First-principles data

With r²SCAN, we obtain for YSc2RhAl3Si2 (space group Amm2) (remark: metallic, and in good metals electrons carry most of the heat) a B/G of 1.34, a vl of 7.18 km/s, a transverse elastic wave velocity vt of 4.39 km/s, an average sound speed v_avg of 4.85 km/s, a characteristic Debye temperature Θ of 553 K and a minimum phonon thermal conductivity of 1.3 W/(m·K).
With r²SCAN, we obtain for Hf2Mn3Ga (space group R-3m) (remark: metallic, and in good metals electrons carry most of the heat) a B/G of 1.17, a vl of 4.61 km/s, a transverse elastic wave velocity vt of 2.91 km/s, an average sound speed v_avg of 3.21 km/s, a characteristic Debye temperature Θ of 377 K and a minimum phonon thermal conductivity of 0.91 W/(m·K).
Calculations on ZrFe3B2 (space group P6/mmm) with r²SCAN (remark: metallic, and in good metals electrons carry most of the heat) yield a B/G of 1.79, a vl of 6.74 km/s, a transverse elastic wave velocity vt of 3.81 km/s, an average sound speed v_avg of 4.24 km/s, a characteristic Debye temperature Θ of 572 K and a minimum phonon thermal conductivity of 1.6 W/(m·K).
With r²SCAN, we obtain for Pd7InSi2 (space group I4/mmm) (remark: metallic, and in good metals electrons carry most of the heat) a B/G of 3.10, a vl of 4.97 km/s, a transverse elastic wave velocity vt of 2.36 km/s, an average sound speed v_avg of 2.66 km/s, a characteristic Debye temperature Θ of 317 K and a minimum phonon thermal conductivity of 0.87 W/(m·K).
With r²SCAN, we obtain for Na6HgCl8 (space group Fm-3m) a B/G of 1.70, a vl of 3.73 km/s, a transverse elastic wave velocity vt of 2.14 km/s, an average sound speed v_avg of 2.38 km/s, a characteristic Debye temperature Θ of 247 K and a minimum phonon thermal conductivity of 0.54 W/(m·K).
With r²SCAN+rVV10, we obtain for phosphoric acid (space group P2_1/c) a B/G of 1.41, a vl of 4.28 km/s, a transverse elastic wave velocity vt of 2.58 km/s, an average sound speed v_avg of 2.86 km/s, a characteristic Debye temperature Θ of 402 K and a minimum phonon thermal conductivity of 1.2 W/(m·K).
With r²SCAN, we obtain for zinc silicate (space group Pbca) a B/G of 2.67, a vl of 6.28 km/s, a transverse elastic wave velocity vt of 3.14 km/s, an average sound speed v_avg of 3.52 km/s, a characteristic Debye temperature Θ of 464 K and a minimum phonon thermal conductivity of 1.4 W/(m·K). Experiment gives Zn2SiO4 (willemite, R-3) a Debye temperature of 815 K (298 K, calorimetric, effective value from heat capacity at room temperature).
With r²SCAN, we obtain for Na3Hg2 (space group P4_2/mnm) (remark: metallic, and in good metals electrons carry most of the heat) a B/G of 2.15, a vl of 2.31 km/s, a transverse elastic wave velocity vt of 1.24 km/s, an average sound speed v_avg of 1.38 km/s, a characteristic Debye temperature Θ of 136 K and a minimum phonon thermal conductivity of 0.29 W/(m·K).